Simulation summary

Calculations on monoclinic intermetallic Ag2CuAl2 (space group C2/m) with PBEsol yield a heat of formation of -0.09 eV atom⁻¹.